ScNbSe₂Te₂, Sn(Sc) in a sheet, 25% Sn / DFT-PBEsol / density of states within about 0.4 eV of the Fermi level 0.390 states/eV per atom
Mg2CdCu3O6 (Cm) / DFT-PBE / volume 12.6 Å³/atom
(10-10)-oriented hexagonal intermetallic MnBi surface (P6₃/mmc), 14.6 Å film / WC (remark: doubtful: it includes the strain energy of another functional's geometry) / surface energy 0.83 J/m2
orthorhombic magnesium gallium antimonide Mg₆GaSb (Pmm2), Bi(Sb), 1 in 4 / DFT-PBE / density of states within about 0.4 eV of the Fermi level 0.423 states/eV per atom
cubic cesium magnesium zinc fluoride Cs₂MgZnF₆ (Fm-3m), Li(Zn), 1 in 4 / DFT-PBEsol / net spin moment of the cell 1 μB / largest spin moment on one atom 0.062 μB
rhombohedral PbCdSSe (R3m) / DFT-r2SCAN / theoretical band gap 1.05 eV
tetragonal lanthanum palladium antimonide LaPd₂Sb₂ (P4/nmm), neutral V(Sb) (4-fold site), 30-atom cell / DFT-r2SCAN / density of states within about 0.4 eV of the Fermi level 0.430 states/eV per atom
HgZnSe2 (R3m), In substituting for Hg, under -1% of biaxial strain in the (0001) plane ({111} on the underlying cubic axes), 1 in 7 / DFT-PBEsol (remark: doubtful) / substitution energy -0.08 eV
(010)-oriented marcasite CrSb₂ surface, 6.8 Å film / DFT (LDA) / work function 4.71 eV
triclinic Al₂InGa₃As₂N₄ (P1) / AM05 (remark: doubtful: it includes the strain energy of another functional's geometry) / energy of mixing from Al2InGa3As6 and Al2InGa3N6 in the P31m structure 160.2 meV/atom
Al4GeO8 (C2/m), (001) surface, 22.8 Å film / DFT-PBE / electron affinity 4.63 eV
orthorhombic intermetallic GaAl₇ (Cmmm), neutral V(Al) (next to 11 Al and 1 Ga), 32-atom cell, Ga-rich / DFT-PBE (remark: doubtful: it includes the strain energy of another functional's geometry) / formation energy 0.61 eV
SnGeSi4O12 (C2) / SevenNet-0 (machine-learned potential) / formation energy -2.38 eV/atom
Sc₄S₃Se₃, Pb(Sc) (next to 4 S and 2 Se) in a sheet, 1 in 8 / SCAN (remark: doubtful) / work function 5.99 eV
PbFCl-type BaHCl, neutral V(Cl), 24-atom cell / DFT-PBEsol / theoretical widest gap near the Fermi level 2.590 eV / theoretical gap between filled and empty levels 0.509 eV
monoclinic hafnium zirconium chloride HfZrCl₈ (P2) / rVV10 (remark: doubtful: it includes the strain energy of another functional's geometry) / formation energy -2.03 eV/atom